triclinic C12H11Br2HgN3O2 [No. 2] | r²SCAN+rVV10 | V_zz(Hg) -36.1 ×10²¹ V/m² | electric field gradient asymmetry η at the mercury nucleus 0.67 | magnitude of the Hg quadrupole coupling constant 338 MHz | highest pure quadrupole resonance frequency of mercury 181 MHz
La2PtAu [P21/m] | r²SCAN | V_zz(Pt) 17.1 ×10²¹ V/m² | electric field gradient asymmetry η at the platinum nucleus 0.91 | V_zz(Au) 21.0 ×10²¹ V/m² | electric field gradient asymmetry η at the gold nucleus 0.44 | magnitude of the Au quadrupole coupling constant 278 MHz | highest pure quadrupole resonance frequency of gold 144 MHz